| Crystal | Symmetry | System | Method | Remark | Result |
|---|---|---|---|---|---|
| RhAl (rhodium aluminide) | Pm-3m, no. 221 | free-standing (110) slab, 0.63 nm thick,, 3 atomic layers, 300 K, current along [1-10] | PBEsol + non-self-consistent spin-orbit coupling on rescaled r2SCAN geometries | not checked against measurements | ballistic conductance per unit width at E − E_F = -0.2 eV 4.32 G₀/nm; ballistic conductance per unit width at E − E_F = -0.1 eV 4.74 G₀/nm; ballistic conductance per unit width at E − E_F = +0.1 eV 5.63 G₀/nm; ballistic conductance per unit width at E − E_F = +0.2 eV 6.62 G₀/nm |
| reaction Al(CH3CH(CH2)CH3)(Cp)* → Al(CH3CH(CH2)CH3)* + (Cp)* on Al-terminated Al3Ta(110) | - | - | rev-vdW-DF2 | this method puts whole depositions too far uphill | reaction energy relative to isolated adsorbed species, without coadsorbate interactions 0.08 eV |
| low-cristobalite SiO2(101) carrying 4.9 single silanol (≡Si–OH) sites per nm² | - | etch step (*O)HfF3 + HF(g) + H2O(g) → *OH + HfF4(g) + H2O(g) (HF breaking the last Hf-O back bond, with H2O as the proton's relay; once the site has reacted with 2 HF; Hf in place of the reacting Si atom; the site also has a dative bond to *OH), 1.63 nm² cell | HSE06-D3(BJ)//r2SCAN+rVV10 | not checked against measurements; a lower adsorbed state, with the proton already passed, may exist; the reference surface relaxed to a lower form | simultaneous adsorption energy of both reactant molecules (below zero when bound) -1.30 eV |
| gas-phase reaction [Au(Me-amd)]2 → 2 Au(Me-amd) | - | Me-amd: N,N'-dimethylacetamidinato | a collision-limit estimate on r2SCAN-D4//PBE0-D3(BJ) | not checked against measurements | log10 of the upper-bound first-order rate constant (s⁻¹) in the high-pressure limit at 200 °C -30.4; log10 of the upper-bound first-order rate constant (s⁻¹) in the high-pressure limit at 300 °C -21.3; log10 of the upper-bound first-order rate constant (s⁻¹) in the high-pressure limit at 400 °C -15.0 |
| cassiterite (tin dioxide) | - | interstitial F (F_i) | r2SCAN with HSE06 band edges | a lower state may be missing; such peaks were too low in GaN | free-to-bound emission peak (radiative hole capture, initial q = -1) 0.78 eV |
| gas-phase dissociation Ti(NH2)(NMe2)⁺ → Ti(NMe2)⁺ + NH2 | - | - | ωB97M-V//ωB97X-D3(BJ) | not checked against measurements | reaction energy for dissociation at 0 K 3.88 eV |
| O-adsorbed Ge(100) (θ = 12.5 O/nm², clean starting surface: p(2×2), buckled dimers) | - | reaction 1/2 O2(g) → O(surface), 1.28 nm² cell | r2SCAN+rVV10 | this method missed its lab check on metals; a rebuilt layer, which a real surface needn't reach | integral reaction energy at this coverage, averaged from zero coverage -2.79 eV; mean energy of reaction for raising the coverage from 9.4 per nm² to this value -2.71 eV |
| gaseous SiCl3(OSiMe3)⁻ | - | doublet, anion of: trichloro(trimethylsiloxy)silane | ωB97X-D3(BJ) | - | highest Cl Hirshfeld spin population 0.19; Hirshfeld spin population on the trimethylsiloxo ligand 0.03 |